DFT results

pristine (-111) facet of m-HfO2, surface Hf atom (bonded to 5 O, and to F of the adsorbate; 1.0 Å below the adsorbate-free surface's top heavy atom) beside the adsorbed product of the step MoF6 → MoF5* + F*, 0.76 nm⁻² coverage
functional: PBEsol ΔSCF on r2SCAN+rVV10 geometries
remark: its lab check passed, but had no case like this; the product may have lower forms; less sure for a transition metal in a compound
Hf 4f7/2 core-level shift with respect to the substrate line: 0.53 eV

amorphous indium gallium zinc oxide with an atomic ratio of In:Ga:Zn = 1:2:1, O atom (bonded to 3 Ga and 1 Zn at 1.91 to 2.15 Å), undefected host, quenched structure no. 4
functional: r2SCAN with semicore states
remark: such values missed their lab check; a learned potential made the glass
oxygen-17 quadrupolar coupling C_Q: -3.19 MHz

4H-carborundum, C-site Cu, Wyckoff 2a site, 4-fold coordinated by Si, mean neighbour distance 1.89 Å
functional: HSE06
shortest Cu–Si bond length, q = +3: 2.28 Å
Cu off-site displacement, q = +3: 0.54 Å
shortest Cu–Si bond length, q = +2: 2.16 Å
Cu off-site displacement, q = +2: 0.29 Å
shortest Cu–Si bond length, q = +1: 2.15 Å
Cu off-site displacement, q = +1: 0.22 Å

amorphous In-Ga-Zn oxide (In:Ga:Zn = 4:1:1), In atom (bonded to 6 O at 2.11 to 2.34 Å), defect-free, quenched sample 3
functional: HSE06 on r2SCAN geometries
remark: such values missed their lab check, which had only other elements; a learned potential made the glass
¹¹⁵In quadrupolar coupling constant C_Q: -217 MHz

CHOH(a) → CH(a) + OH(a) at the Si-terminated CoSi2(111) surface
functional: harmonic transition-state theory on optB88-vdW//rev-vdW-DF2
remark: the same calculation in rev-vdW-DF2 missed its lab check on barriers
log10 k_fwd (s⁻¹) at 200 °C: 8.3
log10 k_fwd (s⁻¹) at 300 °C: 9.0
log10 k_fwd (s⁻¹) at 400 °C: 9.6
base-10 logarithm of the per-site reverse rate constant in s⁻¹ at 300 °C and unit coverages: 4.9

bare Ir(111), reaction aniline → NHPh* + H* (by N-H scission), 1.02 nm² cell
functional: optB88-vdW//r2SCAN+rVV10
remark: not checked against measurements
energy of the adsorbed products relative to the separated reactants: -1.57 eV

Mo(NH3)Br* decomposition to Mo(NH2)Br* + H* over Mo/N-terminated β-Mo2N(001)
functional: harmonic transition-state theory on optB88-vdW//rev-vdW-DF2
remark: the same calculation in rev-vdW-DF2 missed its lab check on barriers; the program warned about an electronic state
base-10 logarithm of the per-site reverse rate constant in s⁻¹ at 300 °C and unit coverages: -1.9

an O vacancy with added 2 H near the interface of amorphous SiO2 on amorphous InGaZnO4 (model 2), 1.7 Å into the amorphous SiO2 from interface 1
functional: r²SCAN
remark: one site in one model; includes a wider rearrangement of the stack; the passivant doesn't stay bonded at the defect; an unsure charge correction; its depth differs with its charge; not checked against measurements
Eb relative to 2 free H atoms (positive if bound), EF at the VBM of a-InGaZnO4: 9.68 eV
E_bind(2 H) referenced to free atoms, positive for binding, at EF = midgap of a-InGaZnO4: 8.17 eV

amorphous SiO2 with a surface OH density of 4.1 nm⁻², B atom (bonded to 3 O of the surface) of the adsorbed product of the step O-H* + (O)2BCl* → (O)3B* + HCl (earlier: BCl3 binds at O-H and loses Cl as HCl, then the grafted group loses Cl as HCl to another O-H), 0.69 nm⁻² coverage
functional: HSE06 ΔSCF on r2SCAN+rVV10 geometries
remark: its lab check passed, but had no case like this; one small patch, and a learned potential made the glass; the surface is metastable, as it has a lower form; the product may have lower forms
B 1s binding energy (referenced to the vacuum level of the adsorbate-free surface, calibrated to one measured line): 198.99 eV

cyclo[C(CHCH2)CHCHCHCH]_ads → cyclo[C(CHCH)CHCHCHCH]_ads + H_ads at the nickel (111) surface
functional: r2SCAN+rVV10//rev-vdW-DF2
remark: not checked against measurements
ΔEr (each adsorbed species calculated separately): -0.03 eV

added boron atom in amorphous MoN, in one cell, at the most stable site, with nearby atoms N 1.46, N 1.50, Mo 2.30, Mo 2.41, Mo 2.48, Mo 2.51, Mo 2.56, Mo 2.61 Å away, without zero-point energy
functional: RPBE on rescaled r2SCAN geometries
remark: not checked against measurements; a learned potential made the glass
solution energy at the most stable site (per atom, from α-rhombohedral B): -1.01 eV

one N2 molecule on free-standing graphene with a six-atom hole (one ring) whose 6 rim atoms are replaced by O
functional: RPBE-D3(0) on r2SCAN+rVV10 geometries
remark: r2SCAN+rVV10 missed its lab check on the few such cases measured
E_ads (physisorption, negative = bound): -0.128 eV

splitting of CH2CH* into co-products CH2* and CH* on the (111) face of platinum
functional: harmonic transition-state theory on r2SCAN+rVV10//rev-vdW-DF2
remark: the same calculation in rev-vdW-DF2 missed its lab check on barriers
log10 k_fwd (s⁻¹) at 200 °C: -2.4
log10 k_fwd (s⁻¹) at 300 °C: 0.4
log10 k_fwd (s⁻¹) at 400 °C: 2.4
base-10 logarithm of the per-site reverse rate constant in s⁻¹ at 300 °C and unit coverages: -1.7

amorphous Si3N4 with surface densities of 4.3 NH2 and 4.3 NH per nm², reaction N-H* + HfCp(NMe2)3 → N-Hf(C5H5)(NMe2)2* + HNMe2 (HfCp(NMe2)3 = (cyclopentadienyl)tris(dimethylamido)hafnium) at a full inhibitor layer of butyltrihydroxysilane (bound by Si(nBu)(OH)3 + NH2* → SiC4H11O3* + NH3; 3.4 per nm²), less one molecule per cell,, surface cell area 1.16 nm²
functional: r2SCAN+rVV10
remark: an unconfirmed saddle; one patch of a glass that a learned potential made; the reference layer relaxed to a lower form; the slab has a lower form
Bader net atomic charge of the reacting H at the saddle point: 0.45 e
Bader net atomic charge of the reacting Hf at the saddle point: 2.40 e

zinc-blende InP (space group F-43m), vacancy of P, charge 0, spin 1/2, about D2d symmetry, nucleus: P with 4 In at 2.56 to 2.65 Å, 2.65 Å from the atom with the most spin, mean of 4 alike
functional: r2SCAN on HSE06 geometries
remark: this charge is never the stable one; a mean over unlike nuclei or directions
Voronoi atomic spin population ρ: -0.005 electrons

HfGa (space group Pbcm), r2SCAN structure, axes c < b < a
functional: HSE06 + Boltzmann transport with a constant mean free path
remark: not checked against measurements
orbital MR (B ⊥ I, Bλ = 100 T nm, three-axis average): 2.8 %
orbital MR (B ⊥ I, Bλ = 1000 T nm, three-axis average): 73 %
three-axis-averaged longitudinal orbital magnetoresistance at Bλ = 100 T·nm: 1.4 %
three-axis-averaged longitudinal orbital magnetoresistance at Bλ = 1000 T·nm: 24 %

a CuInP2S6-type monolayer of CuInP2S6, at +2% biaxial strain, relaxed from a polar start, dipole pointing up
functional: LDA
remark: not checked against measurements
a: 6.105 Å
distance between the top and bottom atomic planes: 3.30 Å
2D electric polarization along the upward surface normal: 3.660 pC/m
electrostatic potential jump across the slab, top minus bottom vacuum: 0.413 V
mean in-plane 2D stress (positive if tensile): 1.76 N/m

CHC on Si-terminated NiSi2(111)
functional: rev-vdW-DF2
total net Bader charge summed over the adsorbate atoms: -1.50 e
adsorption-induced work function change at a coverage of one adsorbate per 1.15 nm²: -0.08 eV
highest harmonic vibrational frequency of the adsorbate: 3038 cm^-1

Co(CH3N(CH2)CH2CH2N(CH3)CH3)* on Co/Si-terminated CoSi(100)
functional: RPBE//rev-vdW-DF2
remark: the same calculation in rev-vdW-DF2 missed its lab check
formation energy w.r.t. Co(s) + CH4(g) + NH3(g) + H2(g): 7.60 eV

amorphous ternary oxide containing gallium and zinc in a mole ratio of 1 to 1, Zn atom (bonded to 3 O and 1 H; to 4 O without the defect; 1.75 Å from the defect) at an O vacancy holding one H (charge +1; as H on metal; the missing O was bonded to 2 Ga and 2 Zn; nearest metals Zn at 1.6 Å, Zn at 1.9 Å, Ga at 3.1 Å, Zn at 3.1 Å and Ga at 3.2 Å)
functional: HSE06 on r2SCAN geometries
remark: such values missed their lab check; a learned potential made the glass; includes a lasting rearrangement of the glass
⁶⁷Zn NMR quadrupolar coupling parameter C_Q: 8.3 MHz

amorphous ternary oxide containing indium and gallium in a mole ratio of 1 to 2, Ga atom (bonded to 4 O at 1.81 to 1.95 Å), undefected host, quenched structure no. 2
functional: HSE06 on r2SCAN geometries
remark: such values missed their lab check; a learned potential made the glass
⁷¹Ga NMR quadrupolar coupling parameter C_Q: 21.9 MHz

tetragonal NbAl3 (niobium trialuminide) (space group I4/mmm), F interstitial, energetically preferred site, F with 2 Al and 1 Nb neighbors, referenced to F2 gas
functional: RPBE on rescaled r2SCAN geometries
remark: not checked against measurements
heat of solution without zero-point correction: -0.21 eV
solution energy including r2SCAN zero-point energy: -0.17 eV

interstitial H in amorphous In-Zn oxide (In:Zn = 1:3), 153-atom sample no. 5, Fermi level at the conduction band minimum, against ½H2
functional: r²SCAN
remark: a learned potential made the glass; not checked against measurements
site-minimum formation energy, charge +1: -1.49 eV
formation energy E_f at the most favorable site for charge -1, with the -1 state restricted to the hydride: 1.30 eV
defect formation energy at the lowest-energy site (q = -1, OH beside two trapped electrons): 0.51 eV

gaseous SiI, name: iodosilylidyne radical
functional: ωB97X-D3(BJ)
energy of zero-point vibrations: 0.024 eV
harmonic vibrational wavenumber: 385 cm^-1